Computed values

a calculation of effective masses (r²SCAN on HSE06's structure, without spin-orbit coupling) predicts that GeSiS4 (I-4) has an electron effective mass for density of states calculations of 1.25 m_0, a m*_DOS,h of 3.78 m_0, a ⟨mh*⟩ of 1.61 m_0, a smallest vertical gap to the next band up among states near the conduction band edge of 1.05 eV, a lightest principal electron mass of 0.64 m_0 and an electron effective mass in the heaviest direction of 1.82 m_0.